First-principles data

Compound; Symmetry; Case; Method; Remark; Result
InGaZnO4; P2/m, No. 10; W-vacancy pair (WIn–VGa), Ga and Zn ordered in rows, charge +1, spin 1/2, on the In site with 6 O at a mean 2.19 Å, about C1 symmetry, nucleus: Zn with 4 O at 1.95 to 2.00 Å, 1.96 Å from the atom with the most spin; PBEsol on HSE06 geometries; not fully relaxed; "quadrupole coupling eQVzz/h of ⁶⁷Zn -6.73 MHz; net spin on the atom (in its Voronoi cell) 0.023 electrons"
single K atom on freestanding pristine monolayer 1T-SnS2; -; -; HSE06+rVV10 on r²SCAN+rVV10 geometries; "the same calculation in r2SCAN+rVV10 missed its lab check; may not be converged"; energy relative to the free atom (at the transition state for passing through) 2.59 eV